a-SiO$_2$ (4.1 OH/nm²), surface O atom (bonded to Si, and to Hf of the adsorbate; level with the adsorbate-free surface's top heavy atom) beside the adsorbed product of the step O-H* + HfCl4 → O-HfCl3* + HCl, at a coverage of 0.69/nm²; PBEsol ΔSCF on r2SCAN+rVV10 geometries (remark: its lab check passed, but had no case like this; one small patch, and a learned potential made the glass; the surface is metastable, as it has a lower form; the product may have lower forms); oxygen 1s ionisation energy referred to the adsorbate-free surface's vacuum level after calibration against a single measured line 537.16 eV; O 1s binding energy shift relative to the substrate peak -1.00 eV